First-principles data

Compound; Space group; Functional; Bulk modulus [GPa]
WMoO6; P4/mmm; GGA-PBE; 222